Simulation summary

triclinic NaP15 in No. 2 was studied in DFT-HSE06, where its theoretical E_gap equals 2.04 eV.
Within DFT-r2SCAN, monoclinic GaNiBa in No. 14 is found to have a real dielectric function ε_1(633 nm) of 0.05 and an imaginary permittivity ε″ at 633 nm of 12.
Within DFT-r2SCAN, orthorhombic In2Ti3Mg3 in No. 38 is found to have a volume of 19.8 Å3/atom.
orthorhombic Ga4AgBa3 in No. 59 was studied in DFT-r2SCAN, where its g(E_F) equals 0.33 per eV per atom.